Simulation summary

According to r²SCAN+rVV10 shifted to the HSE06 gap, C$_{15}$H$_{15}$N$_3$O$_2$S [P$\bar{1}$, No. 2] has a refractive index at long wavelengths of 1.91, an electronic permittivity of 3.65, a refractive index at 589 nm of 2.03, a birefringence at long wavelengths of 0.637, a birefringence at 589 nm of 0.845 and an onset of direct absorption at 1 per μm of 3.28 eV.